Simulation summary

Q: What does LAK on r2SCAN geometries give for a Zn atom (bonded to 4 O; 3.09 Å from the defect) at interstitial H (charge +1; as a hydroxyl; nearest metals Zn at 2.5 Å, Zn at 2.5 Å, Zn at 2.5 Å, Zn at 2.8 Å and Zn at 2.8 Å) in amorphous Ga-Zn-O with Ga:Zn = 1:2 (remark: such values missed their lab check; a learned potential made the glass; the sign means little, as η is near 1)?
A: The ⁶⁷Zn quadrupolar coupling constant C_Q is 28.7 MHz.